Computed values

Within r2SCAN, Co2NiCu (space group R-3m) is found to have a formation energy from the elements of 0.08 eV atom⁻¹.

Within HSE06, C6H9NO5S (space group P2_1) is found to have a calculated energy band gap of 4.90 eV.

Within r²SCAN+rVV10, C15H21N2P (space group P-1) is found to have a main component Vzz of the EFG tensor at P of -1.28 ×10²¹ V/m² and an asymmetry parameter η of the P EFG tensor of 0.57.

ScZr2Ga2 (space group P4/mbm) was studied in r2SCAN, where its lightness in the CIE L*a*b* color space equals 72, its CIELAB red-green coordinate a* equals 7, its CIELAB b* equals 5 and its chroma (C*ab) equals 8.

Within r²SCAN+U, K2PuF6 (space group Immm) is found to have a per-atom electron population of the occupied K(3p) states of 6.0, a barycentre of the filled part of the K 3p band referenced to the valence band edge Ev of -10.25 eV, a per-atom electron population of the occupied Pu(6d) states of 1.1, a barycentre of the filled part of the Pu 6d band referenced to the valence band edge Ev of -3.54 eV, a per-atom electron population of the occupied Pu(5f) states of 4.6 and a barycentre of the filled part of the Pu 5f band referenced to the valence band edge Ev of -1.00 eV.

Ca4MgPt (space group F-43m) was studied in r2SCAN, where its lightness in the CIE L*a*b* color space equals 86, its CIELAB red-green coordinate a* equals -2, its CIELAB b* equals 10 and its chroma (C*ab) equals 11.

LuAl (space group Pbcm) was studied in r2SCAN, where its formation energy from the elements equals -0.45 eV atom⁻¹.

LiAsSe2 (space group Cc) was studied in r2SCAN, where its hole effective mass along b equals 0.54 m0, its effective hole mass along a direction tilted 8° from the c axis equals 0.84 m0 and its hole effective mass at 8 degrees from the direction perpendicular to the bc plane equals 1.4 m0.

Zr3Au4Zn2 (space group C2/m) was studied in r2SCAN, where its bulk modulus B0 equals 138 GPa.

La2Rh4GeSb3 (space group P-4m2) was studied in r2SCAN, where its shear modulus of elasticity equals 42.0 GPa, its Young's modulus of elasticity equals 114 GPa, its ν equals 0.35, its crystal density equals 8.91 g/cc, its modulus of hydrostatic compression equals 127 GPa and its elastic anisotropy (universal index) equals 0.39.

Within r2SCAN, NbRuSi (space group Ima2) is found to have a per-atom electron population of the occupied Nb(4d) states of 4.3, a centroid of the occupied Nb 4d PDOS (EF = 0) of -3.10 eV, a per-atom electron population of the occupied Ru(4d) states of 7.4, a centroid of the occupied Ru 4d PDOS (EF = 0) of -3.20 eV, a per-atom electron population of the occupied Si(3p) states of 2.8 and a centroid of the occupied Si 3p PDOS (EF = 0) of -4.24 eV.

C4H16Cl2N2O10 (space group P2_1/c) was studied in r²SCAN+rVV10, where its mean net atomic charge of C from Bader analysis equals 0.28 e, its mean net atomic charge of H from Bader analysis equals 0.34 e, its mean net atomic charge of O from Bader analysis equals -1.09 e, its mean net atomic charge of N from Bader analysis equals -1.12 e and its mean net atomic charge of Cl from Bader analysis equals 3.31 e.

Within r2SCAN, SrPd2P4 (space group Fddd) is found to have an unscreened Drude plasma frequency ħω_p of 3.24 eV, a minimum unscreened plasma energy over polarizations of 2.81 eV, a lowest-energy plasmon of 16.58 eV, a solar absorptance αs (opaque) of 56 %, a T_lum (film thickness 10 nm) of 35 % and an energy width ΔE of the hyperbolic window of 0.00 eV.

Within r2SCAN, Rb2AmP4O12 (space group I-4) is found to have a per-atom electron population of the occupied Rb(4p) states of 6.0, a barycentre of the filled part of the Rb 4p band referenced to the valence band edge Ev of -13.31 eV, a per-atom electron population of the occupied Am(6d) states of 0.8, a barycentre of the filled part of the Am 6d band referenced to the valence band edge Ev of -8.05 eV, a per-atom electron population of the occupied Am(5f) states of 7.0 and a barycentre of the filled part of the Am 5f band referenced to the valence band edge Ev of -0.12 eV.

VRh6Ir2 (space group C2/m) was studied in r2SCAN, where its absorptive part of the interband relative permittivity at 0.5 eV equals 197, its absorptive part of the interband relative permittivity at 0.75 eV equals 133, its absorptive part of the interband relative permittivity at 1 eV equals 86, its absorptive part of the interband relative permittivity at 1.25 eV equals 71, its absorptive part of the interband relative permittivity at 1.5 eV equals 62 and its absorptive part of the interband relative permittivity at 2 eV equals 40.

Within r²SCAN+U+rVV10, Ca3MnI8 (space group R-3m) is found to have a Mn NQCC (absolute value) of 0.588 MHz and a highest nuclear quadrupole resonance frequency of manganese of 0.176 MHz.

filled beta-Mn-type Mo3Pd2N was studied in r2SCAN, where its unscreened Drude plasma frequency ħω_p equals 1.48 eV, its lowest-energy plasmon equals 11.60 eV, its −Re(ε)/Im(ε) at a wavelength of 633 nm equals 0.07, its solar absorptance αs (opaque) equals 34 %, its T_lum (film thickness 10 nm) equals 11 % and its avg. Im ε_inter for λ from 800 to 2500 nm equals 67.

Bi7O5F11 (space group C2) was studied in r2SCAN, where its bulk-to-shear modulus ratio equals 2.09, its P-wave velocity VP equals 3.54 km s⁻¹, its transverse wave speed cT equals 1.91 km s⁻¹, its mean acoustic wave velocity equals 2.14 km s⁻¹, its Debye characteristic temperature equals 259 K and its minimum lattice thermal conductivity equals 0.68 W/m-K.

SrPd2Ag (space group R-3m) was studied in r2SCAN, where its mean net atomic charge of Sr from Bader analysis equals 1.37 e, its mean net atomic charge of Pd from Bader analysis equals -0.58 e and its mean net atomic charge of Ag from Bader analysis equals -0.21 e.

Within r2SCAN, LaRhPtAl5 (space group Imm2) is found to have an absorptive part of the interband relative permittivity at 3 eV of 12 and an absorptive part of the interband relative permittivity at 5 eV of 8.1.

Within r2SCAN, Ba2Mg9Al3 (space group C2/c) is found to have a ρλ product along the least favorable axis of 43.6 ×10⁻¹⁶ Ω m².

MnFe2Ge3 (space group Cmmm) was studied in r2SCAN, where its elastic stiffness constant C11 equals 240 GPa, its elastic stiffness constant C12 equals 43.2 GPa, its elastic stiffness constant C13 equals 39.6 GPa, its elastic stiffness constant C22 equals 210 GPa, its elastic stiffness constant C23 equals 45.4 GPa and its elastic stiffness constant C33 equals 247 GPa.

Ni2RhSe6 (space group C2/m) was studied in r²SCAN+rVV10, where its real dielectric function ε1(633 nm) equals -6.5 and its imaginary part of the dielectric function at 633 nm equals 21.

MnPd5Au6 (space group Cmmm) was studied in r2SCAN, where its main component Vzz of the EFG tensor at Mn equals 0.74 ×10²¹ V/m², its asymmetry parameter η of the Mn EFG tensor equals 0.57, its Mn NQCC (absolute value) equals 5.91 MHz and its highest nuclear quadrupole resonance frequency of manganese equals 1.68 MHz.